First-principles data

r²SCAN gives ordered Zn0.5Cd0.25Hg0.25Se (#111) (remark: doubtful: it includes the strain energy of another functional's geometry) a ΔH_mix relative to Zn3CdSe4 (P-43m) and CdHg3Se4 (P-43m) of 6.054 meV per atom.